At the r2SCAN+rVV10 level, rhombohedral tin lead sulfide (Sn3PbS8) (R-3) (remark: doubtful: the cell and its end members may not have kept one structure) shows a mixing energy relative to PbS2 and SnS2 in the Pa-3 structure of -1.172 meV atom⁻¹.